Computed values

[PBEsol on HSE06 geometries] α-Al2O3, aluminum-site vacancy (VAl), charge state 0, total spin 3/2, approximate point group C3 (remark: the ground state is unsure): net spin on all the Al atoms = -0.01 electrons, net spin on all the O atoms = 3.01 electrons
[PBEsol on HSE06 geometries] w-AlN, antisite nitrogen on the aluminum sublattice (NAl), charge state -3, total spin 1/2, approximate point group C1: net spin on all the Al atoms = 0.09 electrons, net spin on all the N atoms = 0.91 electrons